First-principles data

gas-phase addition Mo((CH3)3CN)2Cl2 + BCl3 → Mo(BCl2NC(CH3)3)((CH3)3CN)Cl3 / ωB97X-D3(BJ) / product B-Cl distance for the bond that was broken: 3.83 Å / product Mayer bond order for the broken boron–chlorine bond: 0.00 / Mo-Cl distance in the product (new bond): 2.36 Å / Mayer bond index for the Mo-Cl bond formed in the product: 1.09 / B-N distance in the product (new bond): 1.44 Å / Mayer bond index for the B-N bond formed in the product: 1.08
the reactant complex of the gas-phase protolysis BCl3 + CH3C(O)OH → BCl2OC(CH3)(O) + HCl, singlet / ωB97X-D3(BJ) / B-Cl bond length (bond that breaks during the reaction): 1.87 Å / MBO(B–Cl) for the bond broken during the reaction: 1.03 / H-O bond length (bond that breaks during the reaction): 1.00 Å / MBO(H–O) for the bond broken during the reaction: 0.84 / r(B–O) for the bond made in the reaction: 1.56 Å / bond order (Mayer) of the B–O bond formed on going from reactants to products: 0.78
reaction of BCl3 with CH3SH to form BCl2SCH3 and HCl in the gas phase / ωB97X-D3(BJ) / d(B-Cl) for the reacting bond of reactant 1: 1.74 Å / B–Cl Mayer bond order in the first reactant (reacting bond): 1.33 / Hirshfeld stockholder charge of the first reactant's boron atom: 0.16 e / second reactant's reacting H–S bond length: 1.34 Å / Mayer bond order of the reacting H-S bond in the second reactant: 0.98